Computed values

Task: estimate the r2SCAN molecular dynamics result for the recoil ejection of Ru from the surface of (0001) surface of ruthenium, initially bare, with 5.3 oxygen atoms added per square nanometer (kick along the outward normal to Ru, 9 Ru-Ru and 2 Ru-O bonds to the surface, 1.21 Å below the highest atom, 0.76 nm² cell at 0 K, one trajectory at 11.19 eV recoil).
Answer: out-of-plane kinetic energy of the ruthenium atom at 111.2 fs 1.74 eV, out-of-plane kinetic energy of the ruthenium atom at 144.2 fs 0.94 eV and out-of-plane kinetic energy of the ruthenium atom at 186.2 fs 0.53 eV